Computed values

We ran r²SCAN on IrZn [P-6m2] and found that its spectral position of the reflectivity minimum is 670 nm and its minimum reflectance of the dip is 49 %.
We ran r²SCAN on Sc2AsP [P63/mmc] and found that its normalized first moment of the occupied P 3p projected density of states about E<sub>F</sub> is -2.84 eV.
We ran r²SCAN+rVV10 on C<sub>4</sub>H<sub>4</sub>ClN<sub>3</sub> [P2<sub>1</sub>/c, no. 14] and found that its crystallographic density D<sub>x</sub> is 1.61 g/cm3.
We ran r²SCAN on YPdIn<sub>4</sub> [Cmcm, no. 63] and found that its mean Bader atomic volume of yttrium is 18.2 Å^3, its mean Bader atomic volume of palladium is 22.0 Å^3 and its mean Bader atomic volume of indium is 24.4 Å^3.
We ran r²SCAN on K<sub>2</sub>LiAsF<sub>6</sub> [Fm-3m, no. 225] and found that its cell volume per atom is 13.7 Å³/atom.
When YSc<sub>5</sub>Ru<sub>4</sub> [P4/mmm, no. 123] is calculated with r²SCAN, the product of resistivity and electron mean free path along the least favourable axis is 13.1 ×10⁻¹⁶ Ω m².
We ran HSE06 on Rb2ThBr4F2 [C2/m] and found that its computed bandgap is 5.10 eV.
When Ag<sub>2</sub>OsCl<sub>6</sub> [R-3, no. 148] is calculated with r²SCAN+rVV10, the magnitude of the spin contribution to the osmium magnetic moment in the presence of SOC is 1.02 μ_B.
We ran r²SCAN on Ce2Ac3UN6 [C2/m] and found that its product of resistivity and electron mean free path along the least favourable axis is 79.2 ×10⁻¹⁶ Ω m².
We ran HSE06 on Cs2LiScCl6 [Fm-3m] and found that its computed smallest direct band-gap energy E<sub>g</sub>,dir is 5.38 eV and its computed fundamental gap including spin–orbit effects is 5.35 eV.
We ran r²SCAN on Sc3As2Te [P63/mmc] (remark: metallic, and in good metals electrons carry most of the heat) and found that its electronic heat conductivity λ<sub>e</sub> at 300 K by the Wiedemann–Franz–Lorenz law is 35 W/(m K), its K/G is 1.49, its speed of longitudinal sound waves is 5.54 km s⁻¹, its v<sub>t</sub> is 3.30 km s⁻¹, its average sound speed v<sub>avg</sub> is 3.65 km s⁻¹, its Debye temperature θ<sub>D</sub> is 388 K and its minimal lattice thermal conductivity (k<sub>min</sub>) is 0.86 W/(m K).
We ran HSE06 on NaCu<sub>3</sub>O<sub>2</sub> [Ibam, no. 72] and found that its computed smallest direct band-gap energy E<sub>g</sub>,dir is 2.31 eV and its computed fundamental gap including spin–orbit effects is 2.28 eV.
When Pd8Pt2Te [C2/m] is calculated with r²SCAN, the Drude plasma energy ħΩ_p is 3.21 eV, the square root of the mean-square Fermi velocity is 2.42 ×10⁵ m/s, the ρ·λ is 13.6 ×10⁻¹⁶ Ω m², the lowest plasma frequency ω<sub>p</sub> is 2.96 eV, the maximum plasma frequency is 3.42 eV and the figure of merit ρλ along the optimal transport axis is 12.3 ×10⁻¹⁶ Ω m².
We ran r²SCAN on Pd9AuSb2 [P4/mmm] and found that its Sb 5p electron count per atom (filled states) is 3.0 and its normalized first moment of the occupied Sb 5p projected density of states about E<sub>F</sub> is -4.81 eV.
We ran r²SCAN+rVV10 on AuAsTe [P-1] and found that its modulus of elasticity in shear is 12.9 GPa, its Young's modulus E is 34.4 GPa, its Poisson coefficient is 0.34, its crystallographic density D<sub>x</sub> is 8.67 g/cm3, its bulk modulus −V(∂P/∂V) is 25.1 GPa and its Ranganathan–Ostoja-Starzewski anisotropy index is 7.1.
We ran r²SCAN+rVV10 on SnC<sub>5</sub>ONH<sub>4</sub>SCl [P-1, no. 2] and found that its main component V<sub>zz</sub> of the EFG tensor at O is 25.8 ×10²¹ V/m², its asymmetry parameter of the electric field gradient at O is 0.03, its absolute value of eQV_zz/h at the oxygen nucleus is 16.0 MHz, its position of the highest-frequency peak in the oxygen NQR spectrum is 4.80 MHz, its main component V<sub>zz</sub> of the EFG tensor at S is 18.7 ×10²¹ V/m² and its asymmetry parameter of the electric field gradient at S is 0.17.